a Ge dangling bond (backed by three Ge) with N in place of the Ge near the interface of GeO2 on Ge(001), 1.5 Å into the Ge from interface 2 by TASK (remark: one site in one model; one charge is only metastable; the same calculation in HSE06 missed its lab check) -> -1/-2 trap level above the germanium valence band edge 0.87 eV
interstitial H near the interface of Al2O3 on Ge(001), 0.2 Å into the Ge from interface 1, the upper (001) face of Ge against Al2O3, bonded to 1 O at charge +1, bonded to 1 Ge at charge -1 by hybrid DFT (HSE06) (remark: one site in one model; one charge is only metastable; not converged with the cell's size; its depth differs with its charge; this method missed its lab check) -> +1/0 trap level above the germanium valence band edge 1.64 eV, thermodynamic transition level (+1/0), energy below the conduction band minimum of Ge -0.97 eV, thermodynamic transition level ε(+1/0) relative to the valence band maximum of amorphous Al2O3 3.91 eV, EC − Et (+1/0, a-Al2O3) 1.52 eV
interstitial H near the interface of pseudomorphic Ge on Si(001), 5.8 Å into the Ge from interface 1, bonded to 2 Ge at charge +1, bonded to 1 Ge at charge -1 by TASK (remark: one site in one model; one charge is only metastable; the same calculation in HSE06 missed its lab check) -> +1/-1 trap level above the germanium valence band edge -0.04 eV
interstitial H near the interface of HfO2 on Ge(001), 0.2 Å into the amorphous HfO2 from interface 1, the upper (001) face of Ge against HfO2, bonded to 1 O at charge +1, bonded to 1 O at charge -1 by HISS (remark: one site in one model; includes a wider rearrangement of the stack; the H stays a proton, with its electrons on the stack's own atoms; not converged with the cell's size; the same calculation in HSE06 missed its lab check) -> +1/-1 trap level above the germanium valence band edge 0.92 eV